Relaxed structures from a DFT study of interstitial Cu at the Zn core of the 30° Shockley partial in ZnSe (F-43m)

They can include metastable forms and reference structures, such as a clean host or a free molecule. Learned potentials proposed many of the starting structures, and made any amorphous part.

The defect in the dipole's cell (CuSe288Zn288, charge -1), relaxed in r2SCAN:
577
Lattice="21.4935 -19.6491 0.9503 20.2659 19.6491 -1.1305 0 0 16.0278" pbc="T T T"
Zn 27.229 10.275 -0.529
Se 27.231 12.701 -0.482
Se 15.689 6.106 -0.385
Se 22.655 6.133 -0.366
Zn 18.001 6.92 -0.354
Zn 24.947 6.976 -0.434
Se 17.989 9.378 -0.379
Se 24.932 9.417 -0.436
Zn 13.331 10.169 -0.443
Zn 20.302 10.204 -0.377
Se 13.361 12.642 -0.436
Zn 15.688 13.451 -0.357
Zn 22.632 13.496 -0.381
Se 20.316 12.657 -0.347
Se 22.669 15.944 -0.307
Zn 18.078 16.753 -0.256
Zn 13.691 0.388 -0.039
Se 16.159 -3.698 0.143
Zn 18.446 -2.87 0.074
Zn 25.427 -2.877 0.094
Se 30.201 -3.632 0.205
Se 13.915 -6.974 0.335
Zn 30.188 -6.13 0.307
Zn 11.543 -2.865 0.29
Zn 9.288 -6.144 0.546
Se 9.27 -3.729 0.619
Zn 32.549 -2.929 0.578
Se 37.238 -3.733 0.677
Zn 4.726 -2.851 0.756
Se 39.705 -0.433 0.824
Se 4.814 -0.402 0.863
Se 32.771 -0.442 0.929
Zn 37.426 0.404 0.877
Zn 2.551 0.429 0.967
Zn 9.39 0.279 1.051
Se 37.569 2.856 1.094
Zn 5.123 3.677 1.198
Zn 33.064 3.78 1.227
Se 33.057 6.199 1.288
Se 9.815 2.761 1.364
Se 30.737 3.025 1.449
Zn 7.518 6.896 1.394
Zn 28.388 7.057 1.429
Zn 30.738 0.652 1.483
Se 12.163 6.043 1.529
Se 28.396 9.477 1.461
Zn 26.083 13.514 1.54
Zn 12.171 3.534 1.584
Zn 26.139 3.725 1.627
Se 26.117 6.164 1.565
Zn 14.478 6.877 1.606
Zn 21.489 6.94 1.643
Se 14.493 9.354 1.569
Se 21.466 9.391 1.624
Zn 16.812 10.175 1.622
Zn 23.773 10.225 1.58
Se 16.84 12.64 1.647
Se 23.773 12.668 1.613
Se 16.953 2.845 1.714
Se 23.875 2.858 1.711
Zn 19.25 3.662 1.732
Se 19.185 6.117 1.655
Zn 19.162 13.47 1.661
Se 19.214 15.928 1.739
Zn 21.54 16.774 1.71
Se 28.673 -0.421 1.844
Se 21.75 -0.427 1.898
Zn 17.143 0.395 1.903
Zn 24.023 0.411 1.856
Se 14.876 -0.429 1.966
Se 24.253 -16.766 2.119
Se 19.621 -3.69 2.087
Se 26.628 -3.677 2.126
Zn 14.971 -2.872 2.135
Zn 21.922 -2.875 2.068
Zn 19.632 -15.95 2.157
Se 19.696 -13.498 2.22
Se 26.659 -13.504 2.225
Zn 22.022 -12.675 2.196
Se 22.039 -10.219 2.212
Zn 24.362 -9.409 2.224
Se 17.379 -6.955 2.23
Se 24.351 -6.947 2.183
Zn 19.684 -6.137 2.176
Zn 26.673 -6.148 2.225
Zn 28.952 -2.894 2.161
Zn 15.111 -12.652 2.305
Se 29.017 -10.265 2.308
Se 15.099 -10.22 2.338
Zn 17.409 -9.397 2.254
Se 31.352 -6.963 2.334
Zn 12.747 -6.137 2.339
Se 12.701 -3.719 2.287
Zn 31.337 -9.449 2.391
Zn 10.454 -9.383 2.486
Se 10.443 -6.961 2.533
Zn 33.691 -6.201 2.511
Se 33.743 -3.725 2.577
Zn 8.133 -2.822 2.634
Se 5.828 -3.707 2.743
Zn 36.096 -2.921 2.689
Zn 40.866 0.413 2.837
Se 36.281 -0.455 2.874
Zn 6.019 0.37 2.873
Se 8.228 -0.463 2.982
Se 1.386 -0.416 2.957
Zn 34.013 0.329 2.971
Zn 36.48 3.698 3.123
Se 6.263 2.843 3.201
Se 34.097 2.849 3.234
Zn 31.89 7.03 3.296
Zn 8.664 3.505 3.382
Zn 29.495 3.886 3.411
Se 8.67 6.033 3.402
Se 29.56 6.288 3.42
Zn 10.986 6.874 3.51
Se 11.002 9.365 3.46
Zn 27.236 10.262 3.49
Se 27.234 12.69 3.528
Se 13.431 2.797 3.626
Se 27.302 2.891 3.62
Se 15.687 6.099 3.618
Se 22.663 6.127 3.647
Zn 24.958 6.967 3.587
Se 17.987 9.377 3.627
Se 24.937 9.409 3.576
Zn 13.325 10.17 3.563
Zn 20.301 10.204 3.63
Se 13.355 12.644 3.574
Zn 22.63 13.496 3.627
Se 20.437 2.85 3.748
Zn 15.726 3.633 3.692
Zn 22.729 3.677 3.726
Zn 17.998 6.917 3.652
Se 20.314 12.658 3.659
Zn 15.684 13.451 3.651
Se 22.667 15.944 3.702
Zn 27.422 0.45 3.791
Zn 18.075 16.753 3.751
Se 11.441 -0.513 3.859
Se 18.317 -0.422 3.925
Se 25.171 -0.429 3.867
Zn 20.6 0.401 3.902
Zn 13.65 0.323 3.973
Se 20.765 -16.78 4.149
Zn 23.102 -15.951 4.124
Se 16.151 -3.69 4.148
Se 23.106 -3.691 4.085
Zn 18.441 -2.869 4.082
Zn 25.417 -2.876 4.112
Se 23.168 -13.492 4.196
Zn 18.553 -12.677 4.232
Zn 25.503 -12.686 4.222
Se 25.524 -10.221 4.232
Zn 20.876 -9.408 4.216
Se 20.855 -6.956 4.182
Se 27.855 -6.952 4.243
Zn 16.209 -6.129 4.234
Zn 23.168 -6.146 4.179
Se 30.179 -3.647 4.213
Se 16.229 -13.508 4.301
Se 18.56 -10.228 4.253
Zn 13.938 -9.391 4.349
Zn 27.856 -9.426 4.294
Se 13.912 -6.962 4.337
Zn 30.179 -6.137 4.317
Zn 11.562 -2.846 4.33
Cu 32.075 1.596 4.397
Se 11.622 -10.193 4.474
Zn 9.284 -6.131 4.559
Se 9.27 -3.723 4.617
Zn 32.527 -2.99 4.569
Se 37.236 -3.734 4.689
Zn 4.724 -2.852 4.766
Se 39.707 -0.434 4.83
Se 4.808 -0.403 4.884
Zn 37.428 0.401 4.905
Se 32.811 -0.508 4.995
Zn 2.544 0.426 4.974
Se 37.573 2.853 5.108
Zn 5.11 3.681 5.19
Zn 33.043 3.876 5.325
Se 33.065 6.264 5.297
Se 9.896 2.766 5.437
Se 30.662 3.16 5.403
Zn 7.512 6.913 5.371
Se 12.182 6.086 5.534
Zn 28.403 7.03 5.47
Se 28.403 9.456 5.481
Zn 26.09 13.518 5.545
Zn 12.204 3.604 5.582
Se 26.13 6.145 5.583
Zn 14.499 6.897 5.609
Zn 21.49 6.941 5.65
Se 14.499 9.368 5.575
Se 21.467 9.393 5.63
Zn 16.818 10.184 5.628
Zn 23.775 10.228 5.587
Se 23.778 12.673 5.62
Se 28.54 -0.457 5.747
Se 16.949 2.847 5.718
Se 23.906 2.853 5.732
Zn 19.248 3.663 5.738
Zn 26.188 3.7 5.666
Se 19.184 6.118 5.662
Se 16.841 12.646 5.654
Zn 19.161 13.474 5.668
Se 19.21 15.93 5.747
Zn 21.535 16.775 5.717
Zn 10.272 0.278 5.767
Se 21.773 -0.423 5.918
Zn 17.144 0.398 5.917
Zn 24.061 0.403 5.894
Se 14.879 -0.432 5.984
Se 24.244 -16.767 6.124
Se 19.622 -3.686 6.093
Se 26.612 -3.7 6.133
Zn 21.923 -2.872 6.077
Zn 19.632 -15.952 6.162
Se 19.695 -13.5 6.227
Se 26.655 -13.5 6.226
Zn 22.021 -12.679 6.204
Se 22.036 -10.223 6.22
Zn 24.359 -9.416 6.232
Se 24.343 -6.958 6.191
Se 17.382 -6.949 6.235
Zn 26.664 -6.158 6.236
Zn 19.688 -6.133 6.183
Zn 14.98 -2.871 6.155
Zn 28.925 -2.855 6.162
Zn 15.131 -12.632 6.322
Se 29.016 -10.254 6.307
Se 15.105 -10.202 6.343
Zn 17.416 -9.389 6.262
Se 31.352 -6.954 6.344
Se 12.714 -3.733 6.306
Zn 30.615 0.679 6.336
Zn 31.339 -9.441 6.399
Zn 12.75 -6.152 6.355
Zn 10.454 -9.391 6.498
Se 10.443 -6.969 6.539
Zn 33.688 -6.18 6.523
Se 33.736 -3.704 6.592
Se 5.842 -3.698 6.75
Zn 8.163 -2.856 6.652
Zn 36.088 -2.896 6.693
Zn 40.863 0.415 6.846
Se 8.213 -0.436 6.908
Se 36.278 -0.438 6.891
Zn 5.982 0.444 6.88
Se 1.381 -0.415 6.965
Zn 33.99 0.383 7.052
Zn 36.439 3.701 7.124
Se 6.273 2.886 7.198
Se 34.127 2.864 7.239
Zn 31.892 7.03 7.338
Zn 8.671 3.623 7.368
Se 8.664 6.104 7.396
Se 29.581 6.228 7.455
Zn 10.998 6.887 7.524
Se 11.006 9.375 7.468
Zn 27.237 10.262 7.497
Se 27.235 12.691 7.535
Se 13.442 2.828 7.632
Zn 29.577 3.808 7.625
Se 15.689 6.107 7.627
Zn 24.963 6.965 7.592
Se 17.988 9.38 7.633
Se 24.938 9.408 7.581
Zn 13.329 10.177 7.57
Zn 20.301 10.206 7.635
Se 13.356 12.649 7.58
Zn 22.63 13.497 7.632
Se 27.356 2.835 7.65
Zn 15.746 3.645 7.704
Zn 22.732 3.677 7.727
Se 22.665 6.127 7.652
Zn 18.001 6.921 7.659
Se 20.314 12.659 7.665
Zn 15.683 13.46 7.658
Se 22.666 15.945 7.706
Zn 27.538 0.352 7.843
Se 20.439 2.852 7.752
Zn 18.07 16.756 7.76
Se 11.45 -0.465 7.937
Se 18.325 -0.422 7.932
Se 25.227 -0.426 7.914
Zn 20.607 0.403 7.91
Zn 13.692 0.388 7.975
Zn 23.104 -15.948 8.133
Se 23.108 -3.689 8.094
Zn 18.448 -2.868 8.091
Zn 25.418 -2.873 8.113
Se 20.768 -16.779 8.154
Se 23.174 -13.489 8.203
Zn 18.559 -12.672 8.241
Zn 25.511 -12.684 8.231
Se 25.532 -10.217 8.24
Zn 20.879 -9.404 8.224
Se 20.857 -6.952 8.19
Se 27.871 -6.942 8.249
Zn 16.213 -6.133 8.242
Zn 23.17 -6.142 8.186
Se 16.161 -3.695 8.159
Se 30.217 -3.594 8.206
Se 16.242 -13.5 8.31
Se 18.564 -10.223 8.26
Zn 27.866 -9.422 8.305
Se 13.917 -6.969 8.35
Zn 30.188 -6.083 8.319
Zn 11.544 -2.865 8.305
Zn 13.939 -9.397 8.362
Se 11.621 -10.194 8.49
Zn 9.289 -6.146 8.563
Se 9.271 -3.731 8.633
Zn 32.586 -2.88 8.616
Se 37.23 -3.726 8.694
Zn 30.809 0.669 8.655
Zn 4.724 -2.851 8.769
Se 39.714 -0.433 8.843
Se 4.809 -0.401 8.875
Zn 37.433 0.401 8.912
Zn 2.545 0.429 8.977
Se 32.938 -0.477 9.073
Zn 9.39 0.279 9.064
Se 37.581 2.857 9.102
Zn 5.121 3.679 9.211
Zn 33.05 3.783 9.269
Se 33.071 6.209 9.306
Se 9.814 2.761 9.378
Zn 7.518 6.901 9.408
Se 30.781 2.992 9.538
Se 12.163 6.043 9.542
Zn 28.412 7.029 9.47
Se 28.404 9.456 9.487
Zn 12.17 3.534 9.597
Zn 26.188 3.692 9.633
Se 26.135 6.141 9.585
Zn 14.477 6.879 9.617
Se 14.492 9.354 9.581
Se 21.466 9.392 9.635
Zn 16.811 10.178 9.633
Zn 23.774 10.225 9.591
Se 23.773 12.668 9.625
Zn 26.083 13.512 9.552
Se 16.953 2.846 9.726
Se 23.904 2.854 9.736
Zn 19.251 3.664 9.742
Se 19.185 6.118 9.667
Zn 21.49 6.941 9.653
Se 16.839 12.642 9.659
Zn 19.16 13.472 9.674
Zn 21.538 16.775 9.723
Se 19.212 15.929 9.752
Se 21.777 -0.421 9.929
Se 28.813 -0.352 9.867
Zn 17.143 0.396 9.918
Zn 24.062 0.405 9.894
Se 14.876 -0.429 9.98
Se 24.251 -16.765 10.13
Se 19.626 -3.685 10.104
Se 26.65 -3.663 10.13
Zn 21.927 -2.871 10.084
Zn 28.959 -2.786 10.141
Zn 19.634 -15.95 10.166
Se 19.703 -13.496 10.235
Se 26.659 -13.502 10.239
Zn 22.026 -12.672 10.209
Se 22.045 -10.215 10.226
Zn 24.367 -9.401 10.237
Se 17.383 -6.95 10.245
Se 24.361 -6.94 10.196
Zn 19.688 -6.133 10.191
Zn 26.683 -6.128 10.232
Zn 14.971 -2.871 10.151
Zn 15.118 -12.645 10.326
Se 29.018 -10.26 10.323
Zn 17.414 -9.391 10.269
Se 31.351 -6.95 10.343
Se 12.702 -3.719 10.302
Se 15.105 -10.212 10.353
Zn 31.335 -9.435 10.404
Zn 12.747 -6.137 10.355
Zn 10.454 -9.385 10.509
Zn 33.691 -6.197 10.537
Se 10.443 -6.962 10.551
Se 33.751 -3.735 10.62
Zn 8.132 -2.823 10.647
Zn 36.089 -2.907 10.71
Se 5.827 -3.708 10.755
Se 36.313 -0.449 10.928
Zn 6.017 0.371 10.884
Zn 40.87 0.415 10.856
Se 8.225 -0.463 10.994
Se 1.39 -0.415 10.973
Zn 34.061 0.44 11.024
Zn 36.479 3.709 11.125
Se 6.261 2.844 11.214
Se 34.172 2.883 11.242
Zn 31.901 7.018 11.319
Zn 8.662 3.506 11.395
Se 8.67 6.034 11.415
Zn 29.575 3.82 11.477
Se 29.582 6.24 11.467
Zn 10.986 6.876 11.522
Se 11.002 9.366 11.47
Zn 27.236 10.26 11.501
Se 27.233 12.689 11.541
Se 13.429 2.797 11.639
Se 15.685 6.099 11.629
Zn 24.962 6.964 11.588
Se 17.986 9.377 11.638
Se 24.936 9.407 11.586
Zn 13.328 10.164 11.579
Zn 20.299 10.205 11.64
Se 13.361 12.635 11.592
Zn 22.63 13.497 11.637
Se 27.342 2.885 11.658
Zn 15.723 3.634 11.703
Zn 22.728 3.681 11.725
Se 22.663 6.13 11.657
Zn 17.996 6.918 11.662
Se 20.314 12.658 11.671
Zn 15.686 13.45 11.666
Se 22.667 15.945 11.714
Zn 27.527 0.438 11.78
Se 20.437 2.853 11.758
Zn 18.079 16.752 11.768
Se 11.438 -0.514 11.871
Se 18.319 -0.42 11.939
Se 25.255 -0.417 11.908
Zn 20.601 0.404 11.914
Zn 13.646 0.323 11.985
Zn 23.105 -15.948 12.137
Se 23.124 -3.68 12.099
Zn 18.442 -2.867 12.097
Zn 25.438 -2.87 12.105
Se 20.771 -16.777 12.161
Se 23.173 -13.488 12.21
Zn 18.565 -12.666 12.246
Zn 25.507 -12.679 12.236
Se 25.531 -10.212 12.246
Zn 20.885 -9.399 12.23
Se 20.865 -6.946 12.196
Zn 16.21 -6.128 12.248
Zn 23.179 -6.135 12.19
Se 16.152 -3.689 12.163
Se 30.206 -3.612 12.209
Se 16.251 -13.494 12.315
Se 18.57 -10.218 12.267
Zn 27.862 -9.412 12.307
Se 27.868 -6.935 12.253
Zn 30.19 -6.104 12.323
Zn 11.56 -2.846 12.343
Zn 13.938 -9.394 12.364
Se 13.913 -6.964 12.352
Se 11.624 -10.203 12.493
Zn 9.283 -6.131 12.574
Se 9.268 -3.723 12.631
Zn 32.555 -2.921 12.602
Se 37.241 -3.736 12.706
Zn 4.723 -2.85 12.778
Se 4.81 -0.401 12.897
Se 39.727 -0.437 12.859
Zn 37.455 0.408 12.93
Se 32.795 -0.436 12.968
Zn 2.547 0.428 12.989
Se 37.596 2.86 13.118
Zn 5.11 3.683 13.203
Zn 33.084 3.781 13.248
Se 33.062 6.203 13.308
Zn 30.744 0.661 13.375
Zn 7.512 6.914 13.384
Se 9.895 2.766 13.45
Se 30.757 3.026 13.479
Se 12.182 6.085 13.547
Zn 28.407 7.031 13.474
Se 28.401 9.456 13.494
Zn 12.203 3.604 13.595
Zn 26.163 3.714 13.639
Se 26.126 6.156 13.594
Zn 14.5 6.893 13.623
Se 14.502 9.362 13.59
Se 21.464 9.395 13.641
Zn 16.82 10.179 13.641
Zn 23.772 10.23 13.594
Se 23.777 12.675 13.631
Zn 26.088 13.522 13.554
Se 16.944 2.847 13.729
Se 23.893 2.858 13.739
Zn 19.241 3.666 13.744
Se 19.18 6.12 13.673
Zn 21.484 6.944 13.656
Se 16.845 12.641 13.668
Zn 19.165 13.47 13.682
Zn 21.54 16.774 13.732
Zn 10.272 0.278 13.78
Se 19.216 15.926 13.762
Se 21.783 -0.42 13.927
Se 28.697 -0.41 13.873
Zn 17.138 0.398 13.926
Zn 24.068 0.411 13.887
Se 14.874 -0.433 13.996
Se 24.245 -16.765 14.139
Se 19.628 -3.685 14.106
Se 26.642 -3.671 14.142
Zn 21.929 -2.87 14.086
Zn 19.647 -15.946 14.178
Se 19.706 -13.494 14.243
Se 26.656 -13.498 14.24
Zn 22.029 -12.671 14.218
Se 22.045 -10.214 14.234
Zn 24.368 -9.404 14.245
Se 17.383 -6.951 14.248
Se 24.358 -6.942 14.204
Zn 19.689 -6.133 14.195
Zn 26.68 -6.141 14.244
Zn 14.979 -2.872 14.168
Zn 28.97 -2.881 14.169
Zn 15.115 -12.648 14.325
Se 29.017 -10.252 14.32
Zn 17.411 -9.393 14.274
Se 31.353 -6.955 14.35
Se 12.712 -3.734 14.32
Se 15.101 -10.214 14.357
Zn 31.34 -9.443 14.408
Zn 12.749 -6.154 14.369
Zn 10.455 -9.394 14.51
Zn 33.691 -6.191 14.535
Se 10.443 -6.971 14.553
Se 33.741 -3.714 14.612
Zn 8.163 -2.855 14.665
Zn 36.091 -2.912 14.708
Se 5.841 -3.694 14.761
Se 8.214 -0.435 14.922
Se 36.245 -0.444 14.904
Zn 5.983 0.445 14.893
Zn 40.877 0.417 14.866
Se 1.391 -0.416 14.983
Zn 33.99 0.445 14.976
Zn 36.469 3.71 15.123
Se 6.273 2.886 15.211
Se 34.149 2.879 15.243
Zn 31.901 7.015 15.324
Zn 8.671 3.622 15.382
Se 8.664 6.103 15.409
Zn 29.545 3.81 15.474
Se 29.581 6.226 15.466
Zn 10.999 6.884 15.537
Se 11.006 9.372 15.48
Se 13.441 2.828 15.646
Se 27.32 2.888 15.66
Zn 15.745 3.644 15.719
Zn 22.713 3.685 15.729
Zn 27.49 0.458 15.844
Se 20.426 2.852 15.76
Se 18.316 -0.424 15.94
Se 25.235 -0.422 15.912
Zn 20.593 0.404 15.908
Se 11.449 -0.465 15.951
Se 23.116 -3.683 16.106
Se 20.772 -16.777 16.176
Zn 23.107 -15.947 16.151
Se 23.174 -13.488 16.219
Zn 25.511 -12.686 16.246
Zn 20.88 -9.401 16.236
Se 20.86 -6.949 16.203
Zn 23.174 -6.139 16.198
Se 16.242 -13.496 16.32
Zn 18.56 -12.669 16.251
Se 18.565 -10.22 16.273
Se 25.53 -10.218 16.254
Zn 27.863 -9.429 16.319
Se 27.864 -6.948 16.264
Zn 16.211 -6.136 16.255
Zn 13.937 -9.403 16.371
Se 11.621 -10.208 16.499
